Computed values

## rhombohedral Pb3Sn2S3Se2 [R3m], at 0.5 gigapascals
DFT-r2SCAN results
volume: 26.7 Å³/atom

## tetragonal Ti4Ag3Hg [I4/mmm]
DFT-HSE06 results
density of states within about 0.2 eV of the Fermi level: 0.956 states/eV per atom

## orthorhombic Hf2TiAlC4 [Pmmm]
optPBE-vdW results
density of states within about 0.2 eV of the Fermi level: 0.342 states/eV per atom

## trigonal Ga3Al2BAs6 [P3m1], +1.6% equibiaxial strain in (0001), other strain components zero
DFT-HSE06 results
lowest optical phonon at the zone centre (negative if imaginary): 44.16 cm⁻¹